Task: estimate the EAM (force field) result for AgCo3 in P-6m2.
Answer: G_VRH 51.39 GPa, polycrystalline Young's modulus (Hill) 138.8 GPa, c11 224.0 GPa, c12 133.2 GPa, c13 105.1 GPa and c33 257.7 GPa